VMo4Ge3 (space group C2/c) / BEEF-vdW / mean density of states in a window of roughly ±0.4 eV centred on E_F: 0.643 states/eV per atom
Mg3Ag2Ga9 (space group C2/m) / DFT (PBEsol) (remark: doubtful) / mean density of states in a window of roughly ±0.4 eV centred on E_F: 0.283 states/eV per atom
PtNiCu6 (space group C2/m) / hybrid DFT (HSE06) / mean density of states in a window of roughly ±0.4 eV centred on E_F: 0.263 states/eV per atom
PtSe2 (space group R-3m), substitutional bismuth on the platinum site (Bi_Pt), 1 out of 8 / rVV10 / mean density of states in a window of roughly ±0.4 eV centred on E_F: 0.263 states/eV per atom
Ta5V4Mo (space group Cm) / DFT (PBEsol) / mean density of states in a window of roughly ±0.4 eV centred on E_F: 1.354 states/eV per atom / energy of mixing ΔE_mix (reference states: V9Mo and Ta9Mo, both in space group C2/m): 25.25 meV atom⁻¹
BaSrMg2Si2 (space group P4mm), Sb substituting for Si (site 2 of 2), 1 in 16 / MS2 (remark: doubtful) / mean density of states in a window of roughly ±0.4 eV centred on E_F: 0.225 states/eV per atom
Ti2Co3Ni4Al5 (space group P4mm) / TASK / mean density of states in a window of roughly ±0.4 eV centred on E_F: 0.588 states/eV per atom
HfTa5N6 (space group P-3m1), neutral hafnium monovacancy (V_Hf), cell size N_atoms = 48 / DFT (r2SCAN) / mean density of states in a window of roughly ±0.4 eV centred on E_F: 0.289 states/eV per atom
TiAgCuAl9 (space group P4mm), substitutional tin on the aluminum site (Sn_Al) (next to 8 Al, 2 Cu and 2 Ti), 1 out of 36 / TM / mean density of states in a window of roughly ±0.4 eV centred on E_F: 0.380 states/eV per atom
Nb5As4 (space group I4/m), Cr substituting for Nb (12-fold site), 1 in 15 / DFT (PBEsol) / mean density of states in a window of roughly ±0.4 eV centred on E_F: 0.441 states/eV per atom
Ti2CoCu (space group P4mm), neutral cobalt monovacancy (V_Co) (site 1 of 3), cell size N_atoms = 48 / GAM / mean density of states in a window of roughly ±0.4 eV centred on E_F: 0.951 states/eV per atom / spin polarization P close to the Fermi level: -11.66 % / total magnetization of the cell: 7.62 μB / maximum site-projected spin moment: 1.009 μB
Ca4Mg3 (space group R-3), neutral calcium monovacancy (V_Ca) (next to 2 Ca and 6 Mg), cell size N_atoms = 28 / AM05 / mean density of states in a window of roughly ±0.4 eV centred on E_F: 0.925 states/eV per atom